Simulation summary

## perovskite BaZrO3 with 2 interstitial H and 1 Ba vacancy in 8 formula units, lowest arrangement found, stress-free, space group Pmm2, pseudocubic axes a ≤ b ≤ c, single domain at 0 K and fixed strain
r2SCAN+rVV10 with PBEsol's Born charges and ε∞ results
remark: not checked against measurements
effective dielectric constant along the a axis over a ±1 MV/cm field range: 38.9
change in a-axis polarization from 0 to 1 MV/cm: 3.36 μC cm⁻²
a-axis stored energy density U at 1 MV/cm: 1.67 J/cm³

## O interstitial near SiO2 on both polar faces of Al0.25Ga0.75N, 0.4 Å into the amorphous SiO2 from interface 2, the N face, (000-1), of Al0.25Ga0.75N against SiO2, bonded to 1 N + 1 Si at charge +1, bonded to 1 Al + 1 Ga + 1 Si at charge -2
TASK results
remark: one site in one model; includes a wider rearrangement of the stack; the same calculation in HSE06 missed its lab check
U_eff = E(q+1) + E(q−1) − 2E(q) at q = 0: 1.56 eV

## amorphous ternary oxide containing gallium and zinc in a mole ratio of 2 to 1, 13 non-hydroxyl O atoms (those within 4 Å of the defect) at interstitial H (charge -1; as a hydroxyl; nearest metals Ga at 2.4 Å, Zn at 2.5 Å, Zn at 2.6 Å, Zn at 2.6 Å and Ga at 2.7 Å)
r2SCAN meta-GGA results
remark: not checked against measurements; a learned potential made the glass; metals trap two of the electrons; includes a lasting rearrangement of the glass; without the cell's charged background, about 0.2 eV higher per unit of positive charge
mean initial-state O 1s core-level shift (CLS) in binding energy vs. the same atoms without the defect: 0.18 eV

## low quartz (SiO2), defect pair of a substitutional fluorine impurity at the oxygen site and a substitutional tin impurity at the silicon site, net spin 1 μB at charge 0 and 0 μB at charge -1, in a metastable form at charge -1
HISS results
remark: it has rearranged away from the named sites; such values missed their lab check
spectral width of the emission at T = 0 K (e⁻ capture, initial q = 0): 0.57 eV
PL FWHM (0 K, hole capture, initial charge -1): 0.56 eV

## silicon (amorphous, hydrogenated, 10 at.% H, cell formula H12Si108), reaction Si-Si + H2S → Si-SH + H-Si of one molecule with one Si-Si bond, at one 2.35 Å bond picked for a low transition state, with the attacked Si bonded to 4 Si, and the leaving Si to 4 Si at angles of 99°, 104° and 119° to the bond
r2SCAN+rVV10 results
remark: a learned potential made the glass; some cells of the glass have a lower form; the highest of 2 saddles
ΔZPE‡ relative to the separated gas molecule and glass host: -0.06 eV

## platinum film growth reaction PtF6(g) + 3 CH3CH(CH3)OH(g) → Pt(s) + 3 CH3C(CH3)O(g) + 6 HF(g)
optB88-vdW//rev-vdW-DF2 results
remark: this method missed its lab check, putting depositions too far uphill
reaction energy (electronic): -6.19 eV
reaction free energy ΔG(T = 200 °C, pi = 1 bar for each gas): -10.14 eV
reaction free energy ΔG(T = 300 °C, pi = 1 bar for each gas): -10.89 eV
reaction free energy ΔG(T = 400 °C, pi = 1 bar for each gas): -11.64 eV

## monoclinic Ga2O3, defect pair of a substitutional calcium impurity at the gallium site and a missing oxygen atom, charge +3, spin 1, on the Ga site with 4 O at a mean 1.84 Å and the O site with 3 Ga at a mean 1.91 Å, about C1 symmetry, nucleus: Ga with 4 O at 1.82 to 1.86 Å, 3.38 Å from the atom with the most spin
PBEsol on HSE06 geometries results
remark: the sign means little, as η is near 1
CQ(⁶⁹Ga): 17.4 MHz

## Pt adatom on bare WC(0001), W-terminated
r2SCAN+rVV10 results
remark: this method missed its lab check on metal adatoms
adatom adsorption energy, E_ads = E(slab+atom) − E(slab) − E(atom): -6.700 eV

## otherwise clean InP(110), reaction C2H5* + H* → C2H6(g) (recombinative desorption) at two top atoms that face each other across a trough (In-C2H5 and P-H), 1.47 nm² cell
r2SCAN+rVV10 results
QTAIM (Bader) charge of the reacting In atom at the transition state: 0.97 e
QTAIM (Bader) charge of the reacting P atom at the transition state: -0.76 e
QTAIM (Bader) charge of the reacting H atom at the transition state: 0.11 e
QTAIM (Bader) charge of the reacting C atom at the transition state: -0.38 e

## hydroxylated monoclinic HfO2(001), with 7.6 bridging OH per nm², surface Hf atom (bonded to 6 O, and to O of the adsorbate; 1.1 Å below the adsorbate-free surface's top heavy atom) beside intact adsorbed acetic acid, coverage 0.95 per nm²
r2SCAN on r2SCAN+rVV10 geometries results
remark: at best metastable, as a reacted form is lower
atoms-in-molecules (AIM) charge on Hf in the ground state: 2.63 e
atoms-in-molecules (AIM) charge on Hf with the core vacancy present and its charge counted: 2.79 e

## solution-phase oxidation by HO2⁻ of the Si–Ge linkage in Si(GeH3)(SiH3)(OH)–GeH3 (a cluster mimicking SiGe, with water as solvent), 3 further explicit waters, etchant at 1 mol/L, multistep oxidation
PBE0-D3(BJ)/SMD//B3LYP-D4 results
remark: this method missed its lab check; the change with temperature is unreliable; ωB97M-V's barriers for Ge and SiGe are far above those from measured etch rates
common logarithm of the transition-state theory (TST) rate per bond per second in 1 molar etchant at 80 °C: 6.4

## CH3CHC on Al/Cu-terminated θ-CuAl2(101)
optB88-vdW//rev-vdW-DF2 results
remark: the same calculation in rev-vdW-DF2 missed its lab check
ΔEf [CH4(g)/H2(g) reference]: 3.11 eV

## reactant-complex minimum on the gas-phase potential energy surface for the silylation ScCl3 + Si2Cl6 → Sc(SiCl3)Cl2 + SiCl4, singlet
ωB97X-D3(BJ) results
Sc-Cl internuclear distance for the bond broken in going from reactants to products: 2.30 angstrom
Sc-Cl Mayer bond order (bond broken by the reaction): 0.95
internuclear distance R(Si-Si) of the bond that undergoes scission: 2.34 angstrom
Mayer bond order of the Si-Si bond cleaved in the reaction: 0.89
distance between the Sc and Si atoms that become bonded in the reaction: 3.84 angstrom
MBO of the Sc–Si bond that forms in the reaction: 0.00

## cubic GaAs, defect pair of a substitutional nitrogen impurity at the arsenic site and a substitutional tin impurity at the gallium site, charge 0, spin 1/2, about C3v symmetry, nucleus: Ga with 1 N at 2.03 Å and 3 As at 2.47 to 2.52 Å, 2.03 Å from the atom with the most spin, mean of 3 alike
PBEsol on HSE06 geometries results
remark: a mean over unlike nuclei or directions; the isotropic part lacks core polarization
gallium-69 contact hyperfine constant: 50.7 MHz
⁶⁹Ga anisotropic hyperfine parameter b (A∥ = a + 2b): 3.30 MHz

## c-BN, substitutional chlorine impurity at the nitrogen site, neutral, 1e20 defects/cm³
PBEsol (partly with r2SCAN force constants) + T-matrix and Boltzmann transport results
remark: the same calculation in r2SCAN missed its lab check; from a small supercell, whose images affect the defect strongly
lattice thermal conductivity κL at 300 K in the mass-only approximation for defect scattering: 515 W/m-K
κ_lat at 300 K with the defect modeled as a pure force-constant perturbation: 426 W/m-K

## amorphous In2O3, O atom (bonded to 4 In; 3.30 Å from the defect) at an O vacancy with one H 3.8 Å away (charge -1; as H on metal; the missing O was bonded to 3 In; the metals nearest to the vacant site are In at 1.8 Å, In at 1.9 Å, In at 2.2 Å, In at 3.5 Å and In at 3.5 Å)
HSE06 on r2SCAN geometries results
remark: such values missed their lab check; a learned potential made the glass; it may ionize in a larger cell; metals trap two of the electrons, and in HSE06 such forms are almost never as stable as charge +1
C_Q(¹⁷O): 2.69 MHz

## Mg-doped InAlP2 (P-4m2, 3.12% of Al sites substituted, 3.4×10²⁰ cm⁻³), ordered alloy, periodic array of neutral dopants, at the undoped r2SCAN lattice
r2SCAN meta-GGA results
remark: not checked against measurements
Δ(EV − EF) due to SOC for the undoped host with rigid bands at the same hole concentration p: 0.024 eV

## beta-Si3N4, substitutional vanadium impurity at the silicon site, charge -1, spin 1, about Cs symmetry, nucleus: N with 2 Si at 1.69 Å and 1 V at 1.94 Å, 1.94 Å from the atom with the most spin
HSE06 hybrid DFT results
nitrogen-14 hyperfine interaction tensor eigenvalue closest to zero: -4.42 MHz
¹⁴N principal hyperfine coupling constant (middle by magnitude): -4.72 MHz
A(¹⁴N) principal value (largest in magnitude): -4.73 MHz
core-polarization correction to the ¹⁴N Fermi-contact hyperfine coupling: -0.07 MHz

## bare cubic TaN(100), distorted, C atom (bonded to H and 3 F) of intact adsorbed CHF3, coverage 0.65 per nm²
RPBE ΔSCF on r2SCAN+rVV10 geometries results
remark: its lab check passed, but had no case like this; the thin slab distorts; the surface is metastable, as it has a lower form; the slab is probably too thin, so it may be 0.4 eV off
EB(C 1s) (EF = 0, calibrated to one experimental line): 292.64 eV

## bare anatase TiO2(101), ordered monolayer of C6H6O (R-OH → RO* + H*, R = phenyl, H* on a surface anion), 3.45 molecules per nm², 2 per cell
optB88-vdW on rev-vdW-DF2 geometries results
remark: not checked against measurements
ΔE_rxn per molecule (vs uncoated surface + gas, negative if favourable): -1.48 eV

## Ge(100)-(2×1), with one Br on each dimer atom, etch step (*Ge)GeBr3 + HBr(g) → *GeH + GeBr4(g) (HBr breaking the last Ge-Ge back bond; once the site has reacted with 2 Br2), 1.28 nm² cell
RPBE//r2SCAN+rVV10 results
remark: not checked against measurements; includes the strain of a crowded layer; may include the relief of strain in an etched pit; other bonds change too
E(separated products) − E(separated reactants): -3.93 eV
ΔE_rxn from isolated reactants to adsorbed products (before desorption): -3.82 eV
E_des of the gaseous product: -0.11 eV

## aqueous reaction Si(OH)3-NHSi(OH)3 + F⁻ + NH4⁺ (Si–N cleavage, silicon nitride cluster model), 3 further explicit waters, etchant at 1 mol/L, its parts already together, associative path
ωB97M-V/SMD//B3LYP-D4 results
remark: this method missed its lab check
reactant complex (RC) electronic energy relative to infinitely separated reactants: -77.1 kJ mol⁻¹
ΔE_elec of TS1 (Si-F formation) vs. separated reactants: -51.7 kJ mol⁻¹
relative electronic energy of the first intermediate (adduct, separated reactants = 0): -62.6 kJ mol⁻¹
TS2 electronic energy (H transfer, vs. free reactants): -40.4 kJ mol⁻¹
electronic energy of the second reaction intermediate (adduct) measured from the reactants at infinite separation: -80.4 kJ mol⁻¹
E_elec(TS3, Si–N cleavage) − ΣE_elec(isolated reactants): -67.3 kJ mol⁻¹

## α-GaN, substitutional silicon impurity at the nitrogen site, neutral, 1 unpaired electron, 1e20 defects/cm³
PBEsol (partly with r2SCAN force constants) + T-matrix and Boltzmann transport results
remark: the same calculation in r2SCAN missed its lab check; leaves out scattering by the defect's spin or reorientation; the change in the bonds probably reaches beyond the atoms calculated; from a small supercell, whose images affect the defect strongly
phonon thermal conductivity normal to the c-axis at 300 K: 73.2 W/m-K
lattice thermal conductivity along the c axis at 300 K: 81.3 W/m-K

## amorphous ternary oxide containing gallium and zinc in a mole ratio of 1 to 2, 11 O atoms (those within 4 Å of the defect) at an O vacancy (charge 0; the missing O was bonded to 3 Ga and 1 Zn; nearest metals Ga at 1.6 Å, Ga at 1.7 Å, Ga at 2.1 Å, Zn at 2.4 Å and Ga at 3.1 Å)
r2SCAN meta-GGA results
remark: not checked against measurements; a learned potential made the glass
mean initial-state O 1s core-level shift (CLS) in binding energy vs. the same atoms without the defect: 0.04 eV